Simulation summary

* Sc2SbTe (P63/mmc), (11-20) surface, 4.1 Å film: r2SCAN work function 4.26 eV
* Mn2CoPt2Ni11 (Pmmm): PBEsol lattice constant a 5.017 Å, lattice constant b 5.032 Å, lattice constant c 7.135 Å
* TaPt8 (I4/mmm), (001) surface, 3.9 Å film: r2SCAN surface energy 2.24 J/m²
* Y5Ir4In (P4/mmm), (110) surface, 7.1 Å film: N12 work function 3.24 eV
* RuNi2Cu (P-6m2), neutral Ru vacancy, 36-atom cell, from the pure elements: PBEsol (remark: doubtful) formation energy 1.40 eV
* (010)-oriented HgIn2PbCl4 surface (C2/m, No. 12), slab thickness = 10.8 Å: PBEsol surface energy 0.22 J/m²
* Zr2Co3Al (P63/mmc), Pt substituting for Co, 5.56% Pt: r2SCAN+SOC (remark: doubtful: the average over energy may be far from the value at the Fermi level itself, and can even change the other way) density of states within about 0.4 eV of the Fermi level 0.860 states/eV per atom
* Ti2Rh4Ni2B (I4/mmm), (101) surface, 13.2 Å film: HSE06 density of states within about 0.2 eV of the Fermi level 0.589 states/eV per atom
* tetragonal caesium pertechnetate: rSCAN (remark: doubtful: it includes the strain energy of another functional's geometry) formation energy -1.86 eV per atom
* B20 PtAl (P213, No. 198), cobalt dopant on a platinum site, substituted fraction x = 1/32: r2SCAN (remark: doubtful) density of states within about 0.4 eV of the Fermi level 0.233 states/eV per atom
* Ga5Al3Se4S4 (P3m1, No. 156), antimony dopant on a sulfur site (site 1 of 4), substituted fraction x = 1/12: r2SCAN+rVV10 (remark: doubtful: it includes the strain energy of another functional's geometry) substitution energy 3.15 eV
* Li2Ba2SbBi (P-6m2), (11-20) surface, 12.3 Å film: HSE06 mean distance to the nearest neighbour 2.995 Å, distance between the film's outermost nuclei 9.929 Å, shortest distance between two atoms 2.638 Å
* PdNi7Ge2Si6 (Pm), neutral Ge-on-Ni antisite (next to 2 Ni, 2 Pd and 6 Si), 32-atom cell: r2SCAN+rVV10 density of states within about 0.4 eV of the Fermi level 0.336 states/eV per atom
* PbCdSn2Se4 (Pm), neutral Sn vacancy (site 2 of 2), 32-atom cell, from the pure elements: r2SCAN+rVV10 formation energy 0.58 eV
* PdNi4, thin film exposing the (110) face, film thickness ~8 Å, {210}-oriented with respect to the parent cubic axes, Pt in place of the outermost Ni: PBEsol magnetic moment 0.58 μB per atom
* (101)-oriented Ru4FeIr4 surface (I4/mmm, No. 139), slab thickness = 10.2 Å: HSE06 calculated band gap 0.00 eV
* YGaSe2 (R-3m), (11-20) surface, 6.0 Å film: PET-OMat-S (machine-learned potential) surface energy 0.67 J/m²
* (010)-oriented Pb3TeO4I2 surface (Amm2, No. 38), slab thickness = 8.6 Å: PBEsol electron affinity 4.83 eV
* Ta2NbWS8 (P-6m2), Fe substituting for W, 1 in 4: r2SCAN+rVV10 density of states within about 0.4 eV of the Fermi level 0.383 states/eV per atom, spin polarisation near the Fermi level -42.81 %, net spin moment of the cell 6.784 μB, largest spin moment on one atom 2.715 μB
* (101)-oriented Ta2Ru3Al surface (P4/mmm, No. 123), slab thickness = 5.9 Å: HSE06 calculated band gap 0.00 eV
* (10-10)-oriented NiPbF6 surface (R-3, No. 148), slab thickness = 6.0 Å: HISS electron affinity 6.52 eV
* (110)-oriented Fe2HfF8 surface (I-42m, No. 121), slab thickness = 10.4 Å: r2SCAN electron affinity 4.77 eV
* Sb2OS2 (Cmc21), (100) surface, 7.7 Å film: r2SCAN surface energy 0.24 J/m²
* (010)-oriented TiMo8 surface (C2/m, No. 12), slab thickness = 4.4 Å: N12 density of states within about 0.2 eV of the Fermi level 1.123 states/eV per atom